Computed values

hexagonal Sc2Al (P63/mmc), Al lattice sites left vacant at random, Al-site fraction 18%, overall site fraction 5.9/100 | PBEsol (remark: many defects may have changed form on relaxing) | d_min(Al–Al) 3.58 Å | minimum interatomic distance r_min for Al-Sc pairs 2.72 Å | d_min(Sc–Sc) 2.83 Å